Computed values

c-silicon, selenium–gold complex (Se_Si–Au_Si), charge +2, spin 1/2, about Cs symmetry / HSE06 / integrated spin density summed over all Au sites 0.18 electrons / integrated spin density summed over all Se sites 0.01 electrons / integrated spin density summed over all Si sites 0.81 electrons
zinc-blende silicon carbide, gold replacing silicon (Au_Si), 3C polytype, charge -1, spin 1, about C3v symmetry / DD-PBE0 on HSE06 geometries (remark: the ground state is unsure) / integrated spin density summed over all Au sites 0.42 electrons / integrated spin density summed over all C sites 1.36 electrons / integrated spin density summed over all Si sites 0.22 electrons